DFT results

Calculations on a neutral Li<sub>i</sub> center in rhombohedral ScIn<sub>2</sub>CrS<sub>6</sub> (R3) (40-site supercell) with CAM-B3LYP yield a computed largest gap near E<sub>F</sub> of 2.656 eV, a total spin magnetic moment of the cell of 13 Bohr magnetons and a highest spin moment of any atom of 3.160 Bohr magnetons.

Calculations on the (100) orthorhombic Pd<sub>3</sub>Se surface (Cmcm) (thickness t = 3.8 Å) with optB88-vdW yield a density of states within about 0.2 eV of the Fermi energy of 0.976 states/eV per atom.

Calculations on a Sb<sub>Se</sub> center (site 7 of 8) in triclinic Ta<sub>2</sub>WMoSe<sub>8</sub> (P1) (1 out of 16) with r2SCAN+rVV10 yield an a-axis lattice constant of 3.357 Å, a lattice constant b of 5.843 Å, a unit cell dimension c of 13.63 Å, a mean dopant-site bond length (CN = 3) of 2.844 Å and a ΔV/V (per-atom volumes) of 0.756 %.

Calculations on N substituting for C (site 2 of 2) in Ti4C3Sb (P63/mmc) (16.7% N) with r²SCAN yield a density of states within about 0.4 eV of the Fermi energy of 0.459 states/eV per atom.